- alpha-calcium silicon nitride: r2SCAN0 computed smallest direct gap 5.85 eV; vs experiment: optical gap 4.16 eV (orthorhombic, approximate value, diffuse reflection spectrum)
- corundum-type Mg4Ta2O9 (P-3c1): HSE06, corrected for spin-orbit coupling computed smallest direct gap 5.97 eV
- chalcopyrite lithium indium telluride, using the r2SCAN-rVV10 relaxed structure: QSGW with the vertex computed smallest direct gap 2.85 eV; vs experiment: band gap 1.5 eV (tetragonal, direct)
- barium gallium tin selenide Ba₄Ga₄SnSe₁₂ (P4̄2₁c, No. 114): HSE06, corrected for spin-orbit coupling computed smallest direct gap 2.28 eV; vs experiment: band gap 2.16 eV (tetragonal)
- FeSO4 (Pnma): vdW-DF-cx computed smallest direct gap 0.19 eV
- Cd₁₂Ge₁₇B₈O₅₈ (P4̄, No. 81): revPBE+D3 computed smallest direct gap 2.19 eV
- sodium trihydrogen selenite (NaH₃Se₂O₆) (P2₁/c, No. 14), at the r2SCAN geometry: DD-r2SCANH with spin-orbit coupling computed smallest direct gap 7.90 eV; vs experiment: optical gap 4.9 eV (single crystal, 298 K, approximate value, optical absorption edge)
- NaGe3P3 (Pmc21), on the r2SCAN structure: G₀W₀@r2SCAN computed smallest direct gap 2.31 eV
- Tm2S3 (Ia-3), on the r2SCAN structure: DD-r2SCANH (remark: 4f levels left out) computed smallest direct gap 3.72 eV
- zinc-blende InP (F-43m), on the r2SCAN+rVV10 structure: DD-RSH-CAM with spin-orbit coupling computed smallest direct gap 1.42 eV; vs experiment: band gap 1.35 eV (300 K)
- jeppeite (potassium hexatitanate) (C2/m, No. 12), at the r2SCAN geometry: r2SCANh computed smallest direct gap 4.25 eV; vs experiment: band gap 3.5 eV (powder)
- Tl2Hg3S4 (C2/c): HSE06, corrected for spin-orbit coupling computed smallest direct gap 2.49 eV